Simulation summary

formula	space group	case	functional	result
Cu1 F6 Li1 Na1	P312, No. 149	(11-20)-oriented surface, film 10.1 angstroms in thickness	r2SCAN meta-GGA	density of states within about 0.2 eV of the Fermi level 0.302 states/eV per atom; spin polarisation near the Fermi level -2.37 %; largest spin moment on one atom 1.012 μB
TiTa2	I4/mmm	(110) surface, 7.0 Å film	HSE06 hybrid DFT	density of states within about 0.2 eV of the Fermi level 1.071 states/eV per atom
Ga2 Ir3 La3	Cmcm, No. 63	(110)-oriented surface, film 7.8 angstroms in thickness	DFT (PBEsol)	density of states within about 0.2 eV of the Fermi level 0.676 states/eV per atom
Al2 Cu1 Ir1	Cmme, No. 67	(110)-oriented surface, film 8.6 angstroms in thickness	DFT-LDA	density of states within about 0.2 eV of the Fermi level 0.382 states/eV per atom